{"compound": "Ta4Nb3Ti", "space_group": "P4/mmm", "method": "DFT-PBEsol", "bulk modulus B [GPa]": 184}
{"compound": "PdNiGe", "space_group": "P4/nmm, no. 129", "system": "+0.5% [001] uniaxial strain", "method": "DFT-r2SCAN", "electronic DOS in a window of about ±0.2 eV centered on the Fermi energy [states/eV per atom]": 0.163, "isotropically averaged Drude plasma energy [eV]": 3.383, "basal-plane Drude plasma energy ħω_p [eV]": 3.431, "Drude plasma energy ħω_p along the c axis [eV]": 3.285, "orientation-averaged ρλ product [10⁻¹⁶ Ω m²]": 27.66, "resistivity–mean free path product in the basal plane [10⁻¹⁶ Ω m²]": 26.09}
{"compound": "Pb2HgS2Se", "space_group": "P-3m1, no. 164", "method": "DFT-r2SCAN", "calculated minimum direct band gap [eV]": 0.938}
{"compound": "WNbFe", "space_group": "Imma, no. 74", "method": "DFT-r2SCAN", "softest optical mode frequency at q = 0 (negative if unstable) [cm⁻¹]": 72.39}
{"compound": "V4Ru6ZnIn", "space_group": "I4/mmm, no. 139", "method": "r²SCAN+rVV10", "V/N [A^3/atom]": 13.8}
{"compound": "HfNi5", "space_group": "Cmmm, no. 65", "system": "(100)-plane biaxial strain: +3%, cell clamped out of plane", "method": "HISS", "calculated bandgap [eV]": 0.00}
{"compound": "Al3PSb2", "space_group": "I-4m2, no. 119", "system": "(110)-plane biaxial strain: +1%, cell clamped out of plane", "method": "AM05", "calculated minimum direct band gap [eV]": 0.773}
{"compound": "Ti3C2", "space_group": "R-3m, no. 166", "method": "rev-vdW-DF2", "electronic DOS in a window of about ±0.2 eV centered on the Fermi energy [states/eV per atom]": 0.519}